Calculated properties

| crystal | symmetry | functional | bulk modulus B [GPa] | measured |
|---|---|---|---|---|
| Fe5NiGa6 | No. 65 | r2SCAN | 141 | - |
| TaReAs | No. 62 | r2SCAN | 249 | - |
| Y2Cu2Cd | No. 127 | r2SCAN | 73 | - |
| rutile TiO2 | P42/mnm | r2SCAN+rVV10 | 241 | bulk modulus 224 GPa (rutile) |
| InAsO3 | No. 62 | r2SCAN | 124 | - |
| M'-LuTaO4 | P2/c | r2SCAN | 135 | - |
| LaRhBi2 | No. 129 | r2SCAN+rVV10 | 70 | - |
| LiTa2N3 | No. 71 | r2SCAN | 272 | - |
| γ-Ni31Si12 | - | PBEsol | 226 | - |
| K3Au5Pb | No. 74 | r2SCAN | 45 | - |
| FePd4 | No. 87 | r2SCAN+rVV10 | 194 | - |
| Ca3MgO | Pm-3m | r2SCAN+rVV10 | 45 | - |
| CaRh3Ga2 | No. 191 | r2SCAN | 141 | - |
| MgPd3Ga2 | No. 164 | r2SCAN | 130 | - |
| Mn2V3O8 | Pca21 | r2SCAN+U | 139 | - |
| ZrAuAl | No. 186 | r2SCAN | 126 | - |